{"compound": "rock-salt CsH", "space_group": "Fm-3m", "method": "the RPA on formation and cohesion (on PBEsol's orbitals)", "random-phase-approximation (RPA) formation energy [eV atom⁻¹]": -0.26, "E_coh (RPA) [eV atom⁻¹]": 1.77, "experimental value": "formation enthalpy -0.259 eV/atom (NaCl type, 298 K), cohesive energy 82 kcal/mol (atomization energy per formula unit)"}
{"compound": "rock-salt LaSe", "method": "the RPA on formation and cohesion (on PBEsol's orbitals)", "random-phase-approximation (RPA) formation energy [eV atom⁻¹]": -2.09, "experimental value": "formation enthalpy -405 kJ/mol (cubic, 298 K)"}
{"compound": "θ-Ni₂Si", "method": "the RPA on formation and cohesion (on PBEsol's orbitals)", "random-phase-approximation (RPA) formation energy [eV atom⁻¹]": -0.40, "experimental value": "Ni2Si (Pnma): formation enthalpy -33.6 kcal/mol (298 K)"}
{"compound": "KAuS₂", "space_group": "P4/mbm, no. 127", "method": "the RPA on formation and cohesion (on PBEsol's orbitals)", "random-phase-approximation (RPA) formation energy [eV atom⁻¹]": -0.63, "E_coh (RPA) [eV atom⁻¹]": 2.98}